Calculated properties

Formula & Case & Theory & Remark & O 1s binding energy shift without final-state effects, relative to the O average in the defect-free film [eV] & O 1s binding energy shift without final-state effects, relative to the same atom in the absence of the defect [eV] \\
\hline
amorphous InGaZnO4 (cooled at 3 K/ps) & O atom (bonded to 1 In, 2 Ga and 1 Zn; to 1 In, 1 Ga and 1 Zn without the defect; 2.47 Å from the defect) at interstitial H (charge -1; as H on metal; nearest metals In at 1.8 Å, Ga at 2.1 Å, Ga at 2.6 Å, Ga at 2.8 Å and Ga at 2.8 Å) & r²SCAN & not checked against measurements; a learned potential made the glass; usually not the lowest form at this charge; includes a lasting rearrangement of the glass; without the cell's charged background, about 0.2 eV higher per unit of positive charge; with the core hole its sign may differ & 0.13 & 0.36 \\